Computed values

We ran DFT-LDA on ScAsO₃ (R3m, no. 160) and found that its Θ_D (elastic) is 399.5 K.
We ran GGA-PBEsol on PdAuSb2 (P-3m1) and found that its Θ_D (elastic) is 169.4 K.